crystal  space group  system  functional  surface energy per unit area [J/m²]
TiSeI  P21/m  (100) surface  r2SCAN+rVV10  0.27
ordered Cu2Se2.5S0.5(1 0 1) surface  No. 59  -  r²SCAN  0.34